Calculated properties

- Y3GeTe2 (#71), neutral Y-site vacancy (V_{Y}) (site 1 of 2), 30 atoms per supercell: DFT-r2SCAN mean radial shift ⟨Δr⟩ of the defect's first neighbours (negative if inward) 0.060 Å, max. displacement of host atoms 0.193 Å
- Pt3Ni (P-6m2), neutral Pt vacancy (next to 3 Ni and 9 Pt), 36-atom cell: DFT-r2SCAN (remark: doubtful: the cells may be in different spin or electronic states, so their differences needn't come from the stated change) mean radial shift ⟨Δr⟩ of the defect's first neighbours (negative if inward) -0.039 Å, max. displacement of host atoms 0.065 Å
- CrPt4 (#12), neutral Cr-site vacancy (V_{Cr}), 30 atoms per supercell: DFT-PBEsol mean radial shift ⟨Δr⟩ of the defect's first neighbours (negative if inward) -0.011 Å, max. displacement of host atoms 0.027 Å
- YCu4Ga (#65), neutral Cu-site vacancy (V_{Cu}) (6-fold site), 36 atoms per supercell: DFT-r2SCAN mean radial shift ⟨Δr⟩ of the defect's first neighbours (negative if inward) -0.018 Å, max. displacement of host atoms 0.157 Å
- La2Ir3Ga (#166), neutral Ga-on-Ir antisite (Ga_{Ir}), 24 atoms per supercell: DFT-r2SCAN mean radial shift ⟨Δr⟩ of the defect's first neighbours (negative if inward) 0.029 Å, max. displacement of host atoms 0.157 Å
- PdAu6Sn (#187), neutral Au-site vacancy (V_{Au}) (site 2 of 2), 24 atoms per supercell: DFT-r2SCAN mean radial shift ⟨Δr⟩ of the defect's first neighbours (negative if inward) -0.056 Å, max. displacement of host atoms 0.170 Å
- La3TiAl2O9 (#65), neutral La-site vacancy (V_{La}) (site 2 of 2), 30 atoms per supercell: DFT-r2SCAN mean radial shift ⟨Δr⟩ of the defect's first neighbours (negative if inward) 0.103 Å, max. displacement of host atoms 0.188 Å
- In6GaBi (#123), neutral Bi-on-Ga antisite (Bi_{Ga}), 32 atoms per supercell: DFT-r2SCAN mean radial shift ⟨Δr⟩ of the defect's first neighbours (negative if inward) 0.097 Å, max. displacement of host atoms 0.197 Å
- SrCaMgPAs (Cmc21), neutral As vacancy, 60-atom cell: DFT-r2SCAN mean radial shift ⟨Δr⟩ of the defect's first neighbours (negative if inward) 0.037 Å, max. displacement of host atoms 0.076 Å
- Hf4CN3 (#123), neutral N-on-C antisite (N_{C}), 32 atoms per supercell: DFT-r2SCAN mean radial shift ⟨Δr⟩ of the defect's first neighbours (negative if inward) 0.023 Å, max. displacement of host atoms 0.038 Å
- KScSeTe (#160), neutral Se-site vacancy (V_{Se}), 28 atoms per supercell: DFT-r2SCAN mean radial shift ⟨Δr⟩ of the defect's first neighbours (negative if inward) 0.245 Å, max. displacement of host atoms 0.249 Å
- Cu8In3Sn (P3m1), neutral Cu vacancy (site 3 of 4), 36-atom cell: DFT-r2SCAN mean radial shift ⟨Δr⟩ of the defect's first neighbours (negative if inward) -0.022 Å, max. displacement of host atoms 0.080 Å
- TiAl3 (#166), neutral Ti-site vacancy (V_{Ti}), 36 atoms per supercell: DFT-r2SCAN mean radial shift ⟨Δr⟩ of the defect's first neighbours (negative if inward) 0.024 Å, max. displacement of host atoms 0.071 Å
- In2Ga2Al3Sb7 (#1), neutral In-site vacancy (V_{In}) (site 1 of 2), 28 atoms per supercell: DFT-r2SCAN mean radial shift ⟨Δr⟩ of the defect's first neighbours (negative if inward) -0.321 Å, max. displacement of host atoms 0.450 Å
- InAl2BAs4 (#160), neutral B-site vacancy (V_{B}), 32 atoms per supercell: DFT-r2SCAN mean radial shift ⟨Δr⟩ of the defect's first neighbours (negative if inward) -1.548 Å, max. displacement of host atoms 1.548 Å
- Ga4Al3As7 (P1), neutral Al-on-Ga antisite (site 1 of 2), 42-atom cell: DFT-r2SCAN mean radial shift ⟨Δr⟩ of the defect's first neighbours (negative if inward) -0.001 Å, max. displacement of host atoms 0.003 Å
- Mg2RhIn3 (#51), neutral Mg-on-Rh antisite (Mg_{Rh}), 24 atoms per supercell: DFT-r2SCAN mean radial shift ⟨Δr⟩ of the defect's first neighbours (negative if inward) 0.140 Å, max. displacement of host atoms 0.243 Å
- ordered In0.75Ga0.25As (#115), neutral As-site vacancy (V_{As}) (site 4 of 5), 32 atoms per supercell: DFT-r2SCAN mean radial shift ⟨Δr⟩ of the defect's first neighbours (negative if inward) -0.183 Å, max. displacement of host atoms 0.970 Å
- Ga2PBi (#122), neutral Bi-site vacancy (V_{Bi}), 32 atoms per supercell: DFT-r2SCAN mean radial shift ⟨Δr⟩ of the defect's first neighbours (negative if inward) -0.127 Å, max. displacement of host atoms 0.690 Å
- CoNi14Cu (#38), neutral Ni-site vacancy (V_{Ni}) (site 2 of 7), 48 atoms per supercell: DFT-PBEsol mean radial shift ⟨Δr⟩ of the defect's first neighbours (negative if inward) -0.030 Å, max. displacement of host atoms 0.036 Å
- Ni6AuZn5 (#10), neutral Zn-site vacancy (V_{Zn}) (next to 2 Au, 8 Ni and 2 Zn), 24 atoms per supercell: DFT-r2SCAN mean radial shift ⟨Δr⟩ of the defect's first neighbours (negative if inward) -0.029 Å, max. displacement of host atoms 0.089 Å
- FrRb2Br3 (#164), neutral Fr-on-Rb antisite (Fr_{Rb}), 24 atoms per supercell: DFT-r2SCAN mean radial shift ⟨Δr⟩ of the defect's first neighbours (negative if inward) 0.131 Å, max. displacement of host atoms 0.138 Å
- Ge2Si3C2 (Cm), neutral Ge vacancy (site 3 of 4), 42-atom cell: DFT-r2SCAN mean radial shift ⟨Δr⟩ of the defect's first neighbours (negative if inward) 0.346 Å, max. displacement of host atoms 0.404 Å
- Ti6Ru7Al16 (#225), neutral Al-on-Ti antisite (Al_{Ti}), 29 atoms per supercell: DFT-r2SCAN mean radial shift ⟨Δr⟩ of the defect's first neighbours (negative if inward) -0.128 Å, max. displacement of host atoms 0.411 Å
- Ta13W3 (#38), neutral Ta-site vacancy (V_{Ta}) (site 3 of 7), 32 atoms per supercell: DFT-r2SCAN (remark: doubtful: a label or description may not fit the structure that was computed) mean radial shift ⟨Δr⟩ of the defect's first neighbours (negative if inward) -0.041 Å
- MnFeCo2 (#119), neutral Mn-site vacancy (V_{Mn}), 32 atoms per supercell: DFT-PBEsol (remark: doubtful: the cells may be in different spin or electronic states, so their differences needn't come from the stated change) mean radial shift ⟨Δr⟩ of the defect's first neighbours (negative if inward) -0.033 Å, max. displacement of host atoms 0.050 Å
- Ca2Pd4Ga3Sb (#115), neutral Ca-on-Pd antisite (Ca_{Pd}) (site 1 of 3), 30 atoms per supercell: DFT-r2SCAN mean radial shift ⟨Δr⟩ of the defect's first neighbours (negative if inward) 0.279 Å, max. displacement of host atoms 0.291 Å
- SiSn (Fmmm), neutral Sn vacancy, 32-atom cell: DFT-r2SCAN mean radial shift ⟨Δr⟩ of the defect's first neighbours (negative if inward) -0.223 Å, max. displacement of host atoms 0.533 Å
- Sc3HfCo4 (#47), neutral Sc-on-Hf antisite (Sc_{Hf}), 32 atoms per supercell: DFT-r2SCAN mean radial shift ⟨Δr⟩ of the defect's first neighbours (negative if inward) 0.032 Å, max. displacement of host atoms 0.033 Å
- TaNb14Sn (#123), neutral Ta-on-Nb antisite (Ta_{Nb}) (site 2 of 5), 32 atoms per supercell: DFT-r2SCAN mean radial shift ⟨Δr⟩ of the defect's first neighbours (negative if inward) 0.005 Å, max. displacement of host atoms 0.015 Å
- Ca3YPt4 (#139), neutral Y-site vacancy (V_{Y}), 32 atoms per supercell: DFT-r2SCAN mean radial shift ⟨Δr⟩ of the defect's first neighbours (negative if inward) 0.263 Å, max. displacement of host atoms 0.605 Å
- RhCo3N (#221), neutral Co-on-Rh antisite (Co_{Rh}), 40 atoms per supercell: DFT-r2SCAN mean radial shift ⟨Δr⟩ of the defect's first neighbours (negative if inward) -0.059 Å, max. displacement of host atoms 0.059 Å